{"compound": "coloradoite (HgTe)", "system": "(110) slab, 6.9 Å thick", "method": "hybrid DFT (HSE06)", "computed band gap [eV]": 1.37, "experimental value": "bulk HgTe (zincblende, F-43m): band gap 0.0 eV (298 K, zero-gap, direct)"}
{"compound": "trigonal ordered Sn₁.₅Ge₀.₅C", "space_group": "No. 156", "method": "DFT (PBEsol)", "volume [Å³/atom]": 19.5}
{"compound": "InGaN2", "space_group": "R3m", "system": "S substituting for N (next to 1 Ga and 3 In), 25% S", "method": "DFT (PBEsol)", "lattice constant a [Å]": 3.390, "lattice constant c [Å]": 18.33, "mean distance from the doped site to its 4 nearest neighbours [Å]": 2.502, "change in volume per atom [%]": 13.45}
{"compound": "trigonal CSi₅", "space_group": "No. 156", "system": "neutral vacant Si site (site 2 of 5), 24-atom supercell", "method": "DFT (PBEsol)", "remark": "doubtful", "density of states within about 0.4 eV of the Fermi level [states/eV per atom]": 0.238}